Simulation summary

Formula & Symmetry & Case & Method & Remark & Result & measured \\
\hline
I$_{6}$KMnSb (11$\bar{2}$0) surface & P312 & 11.3 Å film & DFT-r2SCAN & - & surface energy γ 0.13 J/m2 & - \\
Ba$_{2}$CuGe$_{4}$Pt$_{3}$ & C222 & Co incorporated on the Pt sublattice (4-fold site), 1 in 9 & optB88-vdW & doubtful: it includes the strain energy of another functional's geometry & substitution energy 1.36 eV & - \\
GaLiO$_{2}$ (1 1 0) surface & I$\bar{4}$2d & 6.3 Å film & DFT-HSE06 & - & computed band gap 4.39 eV & bulk GaLiO2 (Pna21): band gap = 5.2 eV \\
C$_{3}$HfNbTa & P3m1 & Si incorporated on the C sublattice (site 5 of 6), 1 in 24 & OFR2 & doubtful: it includes the strain energy of another functional's geometry & substitution energy 2.65 eV & - \\
Ge$_{7}$Ta$_{10}$ (10$\bar{1}$0) surface & P$\bar{3}$1m & 13.4 Å film & DFT-r2SCAN & - & DOS near E$_{F}$ (about ±0.2 eV) 0.544 states/eV per atom & - \\
AsBiNa$_{6}$ (11$\bar{2}$0) surface & P$\bar{6}$m2 & 5.2 Å film & optPBE-vdW & - & ionisation energy 3.07 eV & - \\
AuSb3Se3 & P21/m & Si substituting for Sb (next to 2 Au and 3 Se), 1 in 12 & PET-MAD-S 1.6 (machine-learned potential) & - & substitution energy 0.31 eV & - \\
CrAl2 & I41/amd & (001) surface, 5.8 Å film & DFT-PBEsol & - & magnetization M 0.84 μ_B/atom & - \\
I$_{4}$In$_{2}$Sr (1 0 0) surface & C2/m & 12.2 Å film & DFT-r2SCAN & - & ionisation energy 5.85 eV & - \\
Ga$_{2}$O$_{7}$V$_{2}$ & C2/m & - & r²SCAN+rVV10 & - & V/N 11.5 Å³ per atom & - \\
A15 Mo$_{3}$Si & Pm$\bar{3}$n & Sr incorporated on the Mo sublattice, 1 in 24 & r²SCAN+D3(BJ)-ATM+SOC & - & DOS near E$_{F}$ (about ±0.4 eV) 0.481 states/eV per atom & - \\
Al$_{6}$As$_{3}$PSb$_{2}$ & Pm & - & DFT-HSE06 & - & computed widest gap in the density of states around E$_{F}$ 1.443 eV; computed HOMO-LUMO energy gap ΔE$_{HL}$ 1.443 eV & - \\
Rh$_{3}$Ta$_{2}$ & Fdd2 & - & PET-OMat-S (machine-learned potential) & - & V/N 15.7 Å³ per atom & - \\
N$_{2}$Nb$_{2}$TaVZr$_{2}$ & I4mm & - & MS-PBEl & doubtful: it includes the strain energy of another functional's geometry & ΔH$_{mix}$ relative to ZrTaNbN (P4mm) and ZrNbVN (P4mm) 12.21 meV/atom & - \\
AlBaFSi (1 0 1) surface & P4/nmm & 11.5 Å film & r²SCAN+SOC & - & ionisation energy 3.82 eV & - \\
Au$_{3}$Pd$_{12}$Sb & P4/mmm & neutral H interstitial, 32-atom cell, from the pure elements & DFT-r2SCAN & - & E$_{f}$ -0.15 eV & - \\
BrIK & C2/m & - & WC & - & formation energy per atom -1.40 eV atom⁻¹ & - \\
CaCoNiGe2 & I-4m2 & - & PET-OMat-S (machine-learned potential) & - & elastic stiffness c44 54.22 GPa; VRH Poisson's ratio 0.308; longitudinal sound velocity v$_{l}$ (polycrystalline) 4.747 km/s; speed of sound (shear waves, polycrystal) 2.501 km/s; Debye temperature from elastic constants 326.7 K & - \\
As$_{6}$Ga$_{8}$PSb & Pm & neutral P-on-Ga antisite defect (site 7 of 8), 32-atom cell, from the pure elements & r²SCAN+SOC & doubtful: it includes the strain energy of another functional's geometry & E$_{f}$ 2.62 eV & - \\
Ag$_{2}$Al$_{4}$Cu$_{3}$ & Imm2 & - & DFT-r2SCAN & - & V/N 14.3 Å³ per atom & - \\
Al$_{8}$CaMn$_{4}$ & I4/mmm & - & HISS & not the ground state; doubtful & DOS near E$_{F}$ (about ±0.4 eV) 0.270 states/eV per atom & - \\
Cd$_{5}$Sc$_{6}$Si & Cmmm & - & DFT-HSE06 & - & DOS near E$_{F}$ (about ±0.4 eV) 0.544 states/eV per atom & - \\
BFe$_{2}$Mn (1 1 0) surface & I$\bar{4}$ & 11.8 Å film & DFT-HSE06 & doubtful: it includes the strain energy of another functional's geometry & surface energy γ 1.60 J/m2 & - \\
BiInSn$_{3}$ (0 1 0) surface & P2$_{1}$/m & 6.0 Å film & HISS+SOC & - & computed band gap 0.00 eV & - \\
Ge$_{2}$Zr & P2$_{1}$/m & - & DFT-r2SCAN & - & Debye temperature from elastic constants 412.7 K & - \\
Pb$_{2}$STe & Pmc2$_{1}$ & Bi incorporated on the Pb sublattice (6-fold site), 1 in 16 & DFT-r2SCAN & - & length of lattice vector a 4.403 angstrom; lattice parameter b 7.285 angstrom; c-axis lattice parameter 8.249 angstrom; avg. dopant–NN distance (6 neighbors) 3.227 angstrom; ΔV$_{atom}$/V$_{atom}$ 0.579 % & - \\
Ge$_{2}$W & I4/mmm & Pb incorporated on the W sublattice, 20% Pb & DFT-HSE06 & - & DOS near E$_{F}$ (about ±0.4 eV) 0.305 states/eV per atom & - \\
MgY$_{2}$ (1 1 0) surface & P4/mmm & 10.3 Å film & DFT-r2SCAN & - & DOS near E$_{F}$ (about ±0.2 eV) 1.333 states/eV per atom & - \\
CrFe$_{4}$MnPd$_{4}$Pt$_{2}$ & P$\bar{1}$ & - & DFT-PBEsol & - & average nearest-neighbor distance around Cr (CN = 12) 2.688 angstrom & - \\
In$_{2}$Mg$_{5}$Sn$_{2}$ & - & (001) film, about 12 Å thick (on the ordered crystal's own axes) & DFT-r2SCAN & doubtful & DOS near E$_{F}$ (about ±0.2 eV) 0.358 states/eV per atom & - \\
Hg$_{2}$S$_{4}$SeZn$_{3}$ (1 0 0) surface & I$\bar{4}$m2 & 5.9 Å film & DFT-PBEsol & - & surface energy γ 0.41 J/m2 & - \\
ScSiTi & P4/nmm & - & vdW-DF-cx & - & formation energy per atom -0.74 eV atom⁻¹ & - \\